First-principles data

crystal  symmetry  system  theory  remark  result
Ti12CO3N2  Cmm2, no. 35  external pressure of 5 GPa  HSE  -  volume 11.9 Å³ per atom
Sr3WS6  C2/m, no. 12  -  GGA-PBEsol  doubtful: the gap is so narrow that the bands may be inverted  hole mass (harmonic mean over directions) 0.412 m_e
Nb2CrMn3Ni6  C2/m, no. 12  -  r²SCAN  doubtful  volume 12.6 Å³ per atom
Sr3CoBi2O9  P-3m1, no. 164  -  r²SCAN  -  formation energy -1.89 eV per atom
LiAuCl2  R-3m  -  HSE  -  volume 22.5 Å³ per atom
Ag5Pt2  I4/mmm  -  HSE  -  calculated band gap 0.00 eV
lead orthogermanate (Pb2GeO4)  I4/mmm, no. 139  -  DD-RSH-CAM  -  calculated smallest direct gap 3.732 eV; median energy of the optical transitions 7.521 eV
C5H4N2Se2  P21/m  +2% biaxial strain in the (010) plane  r2SCAN+D3(BJ)  -  longest distance from H to its first shell of neighbours 1.085 Å; strain normal to the (010) plane -0.803 %
SnGe5SeTe5  Cm  -  r²SCAN  -  volume 28.2 Å³ per atom
C5H4N2O2  P21/m, no. 11  uniaxial [010] strain of -3%, laterally clamped  r2SCAN+D3(BJ)-ATM  -  calculated smallest direct gap 3.104 eV
MgFe2Pd9  I4/mmm  -  WC  -  density of states within about 0.4 eV of the Fermi level 0.905 states/eV per atom; spin polarisation near the Fermi level -23.38 %; largest spin moment on one atom 3.293 μB
MoCu2  I4/mmm, no. 139  -  MACE-MPA-0 (machine-learned potential)  -  formation energy 0.17 eV per atom
Ba3Ni2O6  I4/mmm, no. 139  -  r²SCAN  doubtful: the average over energy may be far from the value at the Fermi level itself, and can even change the other way  density of states within about 0.4 eV of the Fermi level 0.542 states/eV per atom
Sn3Br4I2  P-3m1, no. 164  +1% (0001) biaxial strain  r2SCAN+rVV10  -  lattice constant a 4.429 Å; lattice constant c 19.31 Å; density 4.705 g/cm³; mean distance to the nearest neighbour 3.046 Å; shortest distance from Br to its first shell of neighbours 3.001 Å; longest distance from Br to its first shell of neighbours 3.011 Å
W2RuCu  P4/mmm, no. 123  -  PET-OMat-S (machine-learned potential)  -  elastic constant C44 140.0 GPa; Poisson's ratio (Hill average) 0.317
ZrVN2  P3m1, no. 156  -1% (0001) biaxial strain  GGA-PBEsol  -  calculated band gap 0.00 eV